Simulation summary

When CuMg$_{2}$O$_{8}$V$_{2}$ (P2$_{1}$/c) is calculated with DFT-r2SCAN, the volume per atom is 11.1 A^3/atom.